Calculations on B substituting for Si at the metastable form of the coincidence interface of C54 TiSi2(001) with N-terminated wurtzite AlN(000-1) (solute density one per 0.79 nm², 4:9 coincidence cell, 0.1° rotation, AlN strained by 2.5% and 1.9%, cell setting with a shortest and c longest) with DFT-PBEsol (remark: the same calculation in r2SCAN missed its lab check; an idealized interface, with no sites tried inside the AlN; the clean interface may be only metastable; the conductor would break within itself first) yield a change in Griffith work of interfacial separation per solute atom (Rice-Wang, negative if embrittling), solute on the TiSi<sub>2</sub> fracture surface of -0.27 eV.
With DFT (r2SCAN), we obtain for interstitial C at the Σ3 (112)[1-10] symmetric tilt grain boundary in L12 Al3Sc (solute coverage of one atom per 1.64 nm²) (remark: not checked against measurements; the host has moments that may be an artifact; the cut leaves faces that lie above the crystal's plain ones) a ΔW<sub>sep</sub> per solute atom (Rice-Wang), solute at the most stable site of either fracture surface, negative for embrittlement of -0.28 eV, a ΔW<sub>sep</sub> per unit area with the solute on its preferred fracture surface, at the most stable site of -0.03 J m-2 and a surface segregation energy from an interstitial site in bulk Al<sub>3</sub>Sc, solute at its most stable site on either fracture surface (negative if bound) of -1.07 eV.
With DFT-PBEsol, we obtain for Ag at the Σ13 (510)[001] STGB in fcc Cu (solute coverage of one atom per 0.98 nm²) (remark: only its sign in r2SCAN was checked against measurements) a ΔW<sub>sep</sub> per solute atom (Rice-Wang), solute at the most stable site of either fracture surface, negative for embrittlement of 0.08 eV.
Calculations on Ta at the Σ19 (116)[1-10] symmetric tilt grain boundary in bcc Mo (one solute atom per 0.61 nm²) with DFT-PBEsol (remark: only its sign in r2SCAN was checked against measurements) yield a Rice-Wang embrittlement energy per solute atom, signed negative for embrittlers and positive for cohesion enhancers, solute not redistributed after cleavage of 0.40 eV.
With DFT (r2SCAN), we obtain for B impurity at the Sigma 11 (113) symmetric tilt boundary about [1-10] in fcc Rh (solute coverage of one atom per 0.84 nm²) (remark: only its sign was checked against measurements) a ΔW<sub>sep</sub> per solute atom (Rice-Wang), solute at the most stable site of either fracture surface, negative for embrittlement of -0.12 eV and a ΔW<sub>sep</sub> per unit area with the solute on its preferred fracture surface, at the most stable site of -0.02 J m-2.
Calculations on O impurity at the Sigma 11 (113) symmetric tilt boundary about [1-10] in fcc Ir (solute coverage of one atom per 0.86 nm²) with DFT-PBEsol (remark: only its sign in r2SCAN was checked against measurements) yield a ΔW<sub>sep</sub> per solute atom (Rice-Wang), solute at the most stable site of either fracture surface, negative for embrittlement of -3.99 eV.
With DFT (r2SCAN), we obtain for Mg at the Mo(001)/TiN(001) coincidence interface (solute coverage 1 atom per 0.79 nm², 8:9 coincidence cell, 45° rotation, TiN strained -0.7% and -0.7%) (remark: this method missed its lab check; an idealized interface, with no sites tried inside the TiN) a Rice-Wang change in work of separation per solute atom, solute on the Mo fracture surface (negative if embrittling) of -1.38 eV and a ΔW<sub>sep</sub> (solute on the Mo fracture surface) of -0.28 J m-2.
Calculations on Zn substituting for Ni at the Σ5 (310)[001] symmetric tilt grain boundary in CsCl-type NiAl (one solute atom per 0.78 nm²) with DFT (r2SCAN) (remark: not checked against measurements; the host has moments that may be an artifact) yield a Rice-Wang embrittlement energy per solute atom, signed negative for embrittlers and positive for cohesion enhancers, solute not redistributed after cleavage of -1.10 eV, a solute-induced change in work of separation, without solute migration to a more stable surface site of -0.23 J m-2 and a solute segregation energy to the free surface of NiAl, substitutional bulk reference, no migration to another surface site after cleavage (negative favours segregation) of -1.74 eV.
Calculations on Sn at the coincidence interface of Mo(110) with O-terminated α-quartz SiO2(0001) (one solute atom per 1.19 nm², matched at 17:6 surface cells, rotated by 4.7°, SiO2 strained by -0.9% and -4.3%) with DFT (r2SCAN) (remark: this method missed its lab check; an idealized interface, with no sites tried inside the SiO2; the partner has distorted; the conductor would break within itself first; the fracture surfaces are metastable; the bare oxygen-rich face may have a lower form) yield a Rice-Wang change in work of separation per solute atom, solute on the Mo fracture surface (negative if embrittling) of -3.26 eV and a ΔW<sub>sep</sub> (solute on the Mo fracture surface) of -0.44 J m-2.
Calculations on P replacing Al at the (112)[1-10] STGB in θ-CuAl<sub>2</sub> (solute coverage of one atom per 0.83 nm²) with DFT (r2SCAN) (remark: not checked against measurements; the fracture surfaces are metastable) yield a Rice-Wang embrittlement energy per solute atom, signed negative for embrittlers and positive for cohesion enhancers, solute not redistributed after cleavage of -1.18 eV, a solute-induced change in work of separation, without solute migration to a more stable surface site of -0.23 J m-2 and a solute segregation energy to the free surface of CuAl<sub>2</sub>, substitutional bulk reference, no migration to another surface site after cleavage (negative favours segregation) of -1.46 eV.
With DFT (r2SCAN), we obtain for substitutional Mg on Ti sites at the (011) twin boundary of C54-TiSi<sub>2</sub> (areal solute density 1/1.13 nm⁻², indices referred to a cell with a < b < c) (remark: not checked against measurements; the fracture surfaces are metastable) a ΔW<sub>sep</sub> per solute atom (Rice-Wang), solute at the most stable site of either fracture surface, negative for embrittlement of -1.94 eV, a ΔW<sub>sep</sub> per unit area with the solute on its preferred fracture surface, at the most stable site of -0.27 J m-2 and an energy to transfer the solute from a substitutional site in bulk TiSi<sub>2</sub> to its most stable site on either fracture surface of -2.64 eV.
Calculations on Cl occupying Co sites at the coincidence-lattice interface of CoAl(110) against Si-terminated SiC(111) of the 3C polytype (solute coverage 1 atom per 0.90 nm², 8:11 coincidence cell, 12.4° rotation, SiC strained 3.1% and -3.3%) with DFT-PBEsol (remark: the same calculation in r2SCAN missed its lab check; an idealized interface, with no sites tried inside the SiC; the host has moments that may be an artifact; the interface was relaxed in a higher electronic state) yield a change in Griffith work of interfacial separation per solute atom (Rice-Wang, negative if embrittling), solute on the CoAl fracture surface of -2.86 eV.